DFT results

1. Ti2VTe4 (P-1), +2.4% biaxial strain in the (001) plane: PBEsol mean atomic volume 23.2 Å3/atom
2. IrCu5Al (R3m): HSE06 mean atomic volume 12.8 Å3/atom
3. RhPd (I4_1/amd), +1% uniaxial strain along [001]: r2SCAN mean atomic volume 14.4 Å3/atom
4. Hf2Mn (C2/m): PBEsol E_form -0.02 eV per atom